Q: What does r²SCAN give for orthorhombic ScSn₂ [No. 63]?
A: The shortest Sn–Sn distance is 2.94 Å and the shortest Sc–Sn bond length is 3.04 Å.

Task: estimate the r²SCAN+rVV10 result for Tl2UPu2Se6 [C2/m].
Answer: shortest U–Se bond length 2.83 Å, shortest Pu–Se bond length 2.90 Å and shortest Tl–Se bond length 3.29 Å

Q: What does r²SCAN give for tetragonal Pd₉AuTe₂ [No. 123]?
A: The shortest Pd–Te bond length is 2.74 Å, the shortest Pd–Pd distance is 2.79 Å and the shortest Pd–Au bond length is 2.82 Å.

Task: estimate the r²SCAN result for monoclinic WNi₂Pd₆ [No. 12].
Answer: shortest Ni–Pd bond length 2.59 Å, shortest W–Ni bond length 2.59 Å and shortest Pd–Pd distance 2.67 Å

Task: estimate the r²SCAN result for tetragonal LaMgAgSi₂ [No. 119].
Answer: shortest Si–Si distance 2.36 Å, shortest Ag–Si bond length 2.67 Å, shortest Mg–Si bond length 2.67 Å and shortest La–Si bond length 3.27 Å

Task: estimate the r²SCAN result for Na4CmO4 [C2/m].
Answer: minimum Cm–O interatomic distance 2.13 Å and shortest Na–O bond length 2.26 Å

Task: estimate the r²SCAN result for orthorhombic EuNi₅As₃ [No. 63].
Answer: shortest Ni–As bond length 2.26 Å and shortest Eu–As bond length 3.10 Å

Q: What does r²SCAN give for orthorhombic Sr₃Ca₃Ag₄ [No. 38]?
A: The shortest Ag–Ag distance is 2.86 Å, the shortest Ca–Ag bond length is 3.23 Å and the shortest Sr–Ag bond length is 3.36 Å.

Q: What does r²SCAN give for monoclinic MgZnGa [No. 12]?
A: The shortest Zn–Ga bond length is 2.50 Å and the shortest Mg–Ga bond length is 2.88 Å.

Q: What does r²SCAN give for hexagonal YbMg₂Cu₉ [No. 194]?
A: The shortest Cu–Cu distance is 2.45 Å, the shortest Mg–Cu bond length is 2.87 Å and the shortest Yb–Cu bond length is 2.87 Å.

Q: What does r²SCAN give for hexagonal Mg₂Zr₂GaAl [No. 187]?
A: The shortest Mg–Al bond length is 2.66 Å, the shortest Mg–Ga bond length is 2.66 Å and the shortest Zr–Al bond length is 3.08 Å.

Q: What does r²SCAN give for tetragonal MnRhAs [No. 129]?
A: The shortest Rh–As bond length is 2.38 Å and the shortest Mn–As bond length is 2.49 Å.